Simulation summary

At the r2SCAN+SOC level, the (100) surface of CaLa₂Pt₂ (P4/mbm, No. 127) (7.9 Å thin film) shows a near-Fermi-level density of states (DOS, window half-width ≈ 0.2 eV) of 0.853 states/eV per atom.

At the TASK level, AlGa₂S₃ (Cm, No. 8) shows a direction-averaged hole mass mh (harmonic mean) of 1.093 m₀.

According to GGA-PBEsol, MnCr₃Co₄Ge₄ (C2/m, No. 12) has a formation enthalpy of -0.1 eV/atom.

At the GGA-PBEsol level, a neutral Mn vacancy in Hf2MnCo3 (R-3m) (24-atom cell) shows a near-Fermi-level density of states (DOS, window half-width ≈ 0.4 eV) of 1.123 states/eV per atom, a DOS spin polarization near EF of 1.97 %, a net spin magnetic moment per cell of 6.751 Bohr magnetons and a largest on-site spin moment of 1.738 Bohr magnetons.

At the HSEsol level, a neutral Ag monovacancy (V(Ag)) (site 4 of 5) in NiAg₅Cu₆Sn₄ (Pm, No. 6) (supercell size: 32 atoms) shows a near-Fermi-level density of states (DOS, window half-width ≈ 0.4 eV) of 0.260 states/eV per atom.

According to PBEsol+D3, a neutral Li interstitial in TlGeSbBr6 (P312) (27-atom cell) (remark: doubtful: the moment doesn't fit the electron count, so bands are partly filled on this k-mesh) has a net spin magnetic moment per cell of 0.710 Bohr magnetons and a largest on-site spin moment of 0.056 Bohr magnetons.

At the GGA-PBEsol level, the (010) surface of Co₂Pt₂NiAl (C2/m, No. 12) (3.7 Å thin film) shows a magnetization M of 0.7 μ_B/atom.

According to GGA-PBEsol, a substitutional Ir impurity at the Pt site (Ir(Pt)) in Rh₂PtNi (P4/mmm, No. 123) (1 out of 8) (remark: doubtful: the average over energy may be far from the value at the Fermi level itself, and can even change the other way) has a DOS spin polarization near EF of -15.50 %.